Computed values

| crystal | space group | functional | result |
|---|---|---|---|
| MoReB | No. 69 | DFT (PBEsol) | phonon-limited resistivity at 300 K 21.3 μΩ cm |
| Lu3SCl7 | No. 156 | HSE06+D3 | computed least direct gap 4.91 eV; density 4.52 g/cm³; energy above competing phases 42 meV/atom |